Mo substituting for Al at the (112)[1-10] symmetric tilt grain boundary in θ-CuAl2, substituting for Al 0.2 Å from the boundary plane, one solute atom per 0.83 nm² | r2SCAN (remark: not checked against measurements) | impurity segregation energy with respect to a substitutional lattice site in bulk CuAl$_{2}$ (negative if bound) -0.31 eV
Co substituting for Cu at the coincidence interface of Al-terminated θ-CuAl$_{2}$(001) with Ta-terminated WC-type TaN(0001), substituting on the most compressed Cu site, one solute atom per 1.08 nm², matched at 3:15 surface cells, rotated by 15°, TaN strained by 0.1% and -3.7% | r2SCAN (remark: not checked against measurements; an idealized interface, with no sites tried inside the TaN) | impurity segregation energy with respect to a substitutional lattice site in bulk CuAl$_{2}$ (negative if bound) 0.14 eV
Zr_Cu substitutional defect at the coincidence interface of θ-CuAl$_{2}$(001) terminated by Al and two graphene layers, one solute atom per 1.08 nm², matched at 3:20 surface cells, rotated by 15°, graphene strained by 3.5% and -0.4% | r²SCAN+rVV10 (remark: not checked against measurements; an idealized interface, with no sites tried inside the graphene; a lower, rearranged form isn't counted) | energy of the solute at its most stable segregation site minus that on a substitutional site in bulk CuAl$_{2}$ -1.25 eV
Ru_Cu at the Al-terminated θ-CuAl$_{2}$(001)/O-terminated α-quartz SiO$_{2}$(0001) coincidence interface, one solute atom per 1.08 nm², matched at 3:5 surface cells, rotated by 15°, SiO2 strained by 3.5% and -0.4% | r2SCAN (remark: not checked against measurements; an idealized interface, with no sites tried inside the SiO2; the partner has distorted) | energy of the solute at its most stable segregation site minus that on a substitutional site in bulk CuAl$_{2}$ -0.79 eV
Ru substituting for Cu at the coincidence interface of Al-terminated θ-CuAl2(001) with TiN(001), one solute atom per 0.72 nm², matched at 1:4 surface cells, rotated by 0°, TiN strained by 0.3% and 0.3% | r2SCAN (remark: not checked against measurements; an idealized interface, with no sites tried inside the TiN) | energy of the solute at its most stable segregation site minus that on a substitutional site in bulk CuAl$_{2}$ -0.92 eV